Computed values

formula, symmetry, system, functional, remark, result
AlInB4N3P3, Cm, -, r²SCAN, -, "near-Fermi-level density of states (DOS, window half-width ≈ 0.4 eV) 0.113 states/eV per atom"
1T-TiSe2, -, -, rVV10, -, "near-Fermi-level density of states (DOS, window half-width ≈ 0.4 eV) 0.329 states/eV per atom"
Mo2NbZrS8, P3m1, "iron replacing molybdenum (FeMo) (site 2 of 2), 1 in 6", PBE+D3(BJ), -, "near-Fermi-level density of states (DOS, window half-width ≈ 0.4 eV) 0.388 states/eV per atom; near-EF spin polarization 16.76 %; M_tot per cell 1.701 Bohr magnetons; maximum local spin moment 1.251 Bohr magnetons"
MoTaSe2Te2, P3m1, under +1.2% of biaxial strain in the (0001) plane, rev-vdW-DF2, -, "near-Fermi-level density of states (DOS, window half-width ≈ 0.4 eV) 0.416 states/eV per atom"
Mo3NbS8, Pmm2, -, PBE+D3(BJ), -, "near-Fermi-level density of states (DOS, window half-width ≈ 0.4 eV) 0.240 states/eV per atom"
PdSe2, Pa-3, "P substituting for Se, 1 in 16", PBE, -, "near-Fermi-level density of states (DOS, window half-width ≈ 0.4 eV) 0.557 states/eV per atom"
Ta5Sc5Ge6, Pm, -, PBE, -, "near-Fermi-level density of states (DOS, window half-width ≈ 0.4 eV) 0.643 states/eV per atom"
hcp Al, P63/mmc, "neutral aluminum self-interstitial (Al_i), 72-atom cell", PW91, -, "near-Fermi-level density of states (DOS, window half-width ≈ 0.4 eV) 0.461 states/eV per atom"
hcp Au, P63/mmc, "Cd substituting for Au, 1 in 36", PBE, -, "near-Fermi-level density of states (DOS, window half-width ≈ 0.4 eV) 0.289 states/eV per atom"
AlNb4C3 MAX phase, -, -, PBE, -, "near-Fermi-level density of states (DOS, window half-width ≈ 0.4 eV) 0.298 states/eV per atom"
ordered Si1.5Ge0.5C, P21, "bismuth replacing germanium (BiGe), 1 in 4", LDA, -, "near-Fermi-level density of states (DOS, window half-width ≈ 0.4 eV) 0.140 states/eV per atom"
NbWS4, -, "neutral Nb vacancy in a sheet, 36-atom cell", r²SCAN, doubtful, "near-Fermi-level density of states (DOS, window half-width ≈ 0.4 eV) 0.473 states/eV per atom"